Q: What does DFT (r2SCAN) give for Sbᵢ in linnaeite (cobalt(II,III) sulfide) (remark: with one Co atom pushed out of its site)?
A: The volume occupied by a single inserted Sb atom is 24.0 Å³.